substitution of C2H4NO2⁻ for H2O in aqueous [La(H2O)9]³⁺ to form [La(C2H4NO2)(H2O)8]²⁺, ligand, in any protonation state: glycinate / PBE0-D3(BJ)/SMD//B3LYP-D4 with 12 explicit outer waters (remark: the same calculation in ωB97M-V/SMD missed its lab check; the method's mean absolute error on like measurements is 2.2 log units) / log10 of the binding constant at 25 °C 3.0
complex formation equilibrium C3H4N2 + [Pt(H2O)4]²⁺ ⇌ [Pt(C3H4N2)(H2O)3]²⁺ + H2O in aqueous medium, ligand, in any protonation state: pyrazole / PBE0-D3(BJ)/SMD//B3LYP-D4 with 12 explicit outer waters (remark: the same calculation in ωB97M-V/SMD missed its lab check; the method's mean absolute error on like measurements is 2.2 log units) / log10 of the binding constant at 25 °C 13.2
solution equilibrium F^- + [La(H2O)9]^3+ <=> [LaF(H2O)8]^2+ + H2O with water as the solvent / r2SCAN-D4/SMD//B3LYP-D4 with 12 explicit outer waters (remark: the same calculation in ωB97M-V/SMD missed its lab check; the method's mean absolute error on like measurements is 1.9 log units) / log10 of the binding constant at 25 °C 3.2
conversion of aqueous [Ru(NO3)(H2O)5]²⁺ to [Ru(NO3)2(H2O)4]⁺ by uptake of NO3⁻ and loss of H2O, ligand, in any protonation state: nitrate / ωB97M-V/SMD//B3LYP-D4 with no outer waters (remark: this method missed its lab check; the method's mean absolute error on like measurements is 8.1 log units) / log10 of the binding constant at 25 °C 4.0 / standard Gibbs energy of reaction at 25 °C -23.0 kJ/mol
ligand-exchange reaction [Cu(C3H4N2)(H2O)2]⁺ + C3H4N2 → [Cu(C3H4N2)2]⁺ + 2 H2O in aqueous solution, ligand, in any protonation state: imidazole / DLPNO-CCSD(T)/CBS//B3LYP-D4 plus ωB97M-V/SMD solvation with no outer waters (remark: the same calculation in ωB97M-V/SMD missed its lab check; the method's mean absolute error on like measurements is 9.5 log units) / log10 of the binding constant at 25 °C 9.5
aqueous complexation reaction [Ga(NH3)(H2O)5]3+ + NH3 = [Ga(NH3)2(H2O)4]3+ + H2O / ωB97M-V/C-PCM//B3LYP-D4 with no outer waters (remark: the same calculation in ωB97M-V/SMD missed its lab check) / log10 of the binding constant at 25 °C 9.4
the aqueous equilibrium [Ag(NH3)2]⁺ + NH3 ⇌ [Ag(NH3)3]⁺ / PBE0-D3(BJ)/SMD//B3LYP-D4 with 12 explicit outer waters (remark: the same calculation in ωB97M-V/SMD missed its lab check; the method's mean absolute error on like measurements is 2.2 log units) / log10 of the binding constant at 25 °C 0.6
conversion of aqueous [Ni(H2O)6]²⁺ to [Ni(CHN4)(H2O)5]⁺ by uptake of CHN4⁻ and loss of H2O, ligand, in any protonation state: tetrazolate / PBE0-D3(BJ)/SMD//B3LYP-D4 with no outer waters (remark: the same calculation in ωB97M-V/SMD missed its lab check; the method's mean absolute error on like measurements is 8.8 log units) / log10 of the binding constant at 25 °C 8.1
aqueous-phase displacement of H2O from the [Ni(H2O)6]²⁺ ion by F⁻ to form [NiF(H2O)5]⁺ / ωB97M-V/SMD//B3LYP-D4 with no outer waters (remark: this method missed its lab check; the method's mean absolute error on like measurements is 8.1 log units) / log10 of the binding constant at 25 °C 13.1 / standard Gibbs energy of reaction at 25 °C -74.9 kJ/mol
complexation reaction [Cu(H2O)6]²⁺ + Br⁻ → [CuBr(H2O)4]⁺ + 2 H2O in water / ωB97M-V/C-PCM//B3LYP-D4 with no outer waters (remark: the same calculation in ωB97M-V/SMD missed its lab check) / log10 of the binding constant at 25 °C 6.6
Fe(NO3)2(H2O)4+ + NO3- = Fe(NO3)3(H2O)2 + 2 H2O (in aqueous solution), ligand, in any protonation state: nitrate / LC-ωPBE-D3(BJ)/SMD//B3LYP-D4 with no outer waters (remark: the same calculation in ωB97M-V/SMD missed its lab check; the method's mean absolute error on like measurements is 8.8 log units) / log10 of the binding constant at 25 °C 5.2
anation of [CoCl(H2O)5]⁺ by Cl⁻ to yield [CoCl2(H2O)4] and H2O in aqueous medium / PBE0-D3(BJ)/SMD//B3LYP-D4 with 12 explicit outer waters (remark: the same calculation in ωB97M-V/SMD missed its lab check; the method's mean absolute error on like measurements is 2.2 log units) / log10 of the binding constant at 25 °C -1.4